Simulation summary

Ba2SbBr in No. 166 by HSEsol => theoretical VBM–CBM gap 1.4 eV
Co4AgRu5 in P4/mmm, -2% uniaxial strain along [100] by HSE06 => theoretical VBM–CBM gap 0.0 eV
α-CuInSe2 by r2SCAN (remark: doubtful: the gap is so narrow that the bands may be crossed or inverted) => theoretical VBM–CBM gap 0.0 eV; vs expt.: band gap 0.98 eV (chalcopyrite)
Pt9AuSn2 in No. 123, +3% biaxial strain in the (001) plane by PBEsol => theoretical VBM–CBM gap 0.0 eV
Pb2SnS3 in Pmmn, -1% biaxial strain in the (001) plane by rMS-RPBEl => theoretical VBM–CBM gap 0.7 eV
Fe3N in P-6m2 by PBEsol => theoretical VBM–CBM gap 0.0 eV
Au5Sn in P2/m by r2SCAN => theoretical VBM–CBM gap 0.0 eV; vs expt.: Au5Sn (R32): band gap 0 eV (a metal, no gap)
VCo2Sn in No. 225 by PBEsol => theoretical VBM–CBM gap 0.0 eV